First-principles data

Within HSE06, a missing selenium atom in trigonal CdMg₄Se₅ (P3m1) (site 1a: 0 0 0.72) is found to have a transition level above valence band (+2/0) of 1.27 eV and a transition level below conduction band (+2/0) of 1.35 eV.
Within HSE06, a missing tantalum atom in hexagonal Ta₆Sr₃Si₄O₂₆ (P6̄2m) is found to have a transition level above valence band (+3/+2) of 0.94 eV.
A manganese-on-neodymium substitution in tetragonal Bi₂NdO₄Br (P4/mmm) was studied in r2SCAN with HSE06 band edges (remark: further charges may be stable; 4f levels left out), where its transition level above valence band (+3/0) equals 0.66 eV and its transition level below conduction band (+3/0) equals 1.48 eV.
Nb on Hf's site in CuScHfS4 (Imma) was studied in HSE06, where its transition level above valence band (+1/0) equals 0.36 eV and its transition level below conduction band (+1/0) equals 0.54 eV.
Within r2SCAN with HSE06 band edges, a cobalt-on-lithium substitution in orthorhombic LiVO₅Te (P2₁2₁2₁) (remark: further charges may be stable) is found to have a transition level above valence band (+2/+1) of 1.02 eV, a transition level below conduction band (+2/+1) of 3.00 eV, a transition level above valence band (+1/0) of 2.74 eV and a transition level below conduction band (+1/0) of 1.28 eV.
Within r2SCAN with HSE06 band edges, a cobalt-on-barium substitution in rock-salt BaO (remark: further charges may be stable) is found to have a transition level above valence band (+1/-1) of 2.06 eV and a transition level below conduction band (+1/-1) of 1.26 eV.
Within r2SCAN+rVV10 with HSE06 band edges, a carbon-on-oxygen substitution in alpha-PbO (P4/nmm) (remark: further charges may be stable) is found to have a transition level above valence band (+4/+3) of 0.05 eV.
Within r2SCAN, a carbon-on-oxygen substitution neighboring a barium-on-hafnium substitution in monoclinic HfO₂ (remark: Ba_Hf–C_O(-1) is lower with its parts further apart) is found to have a transition level above valence band (+1/-1) of 2.56 eV.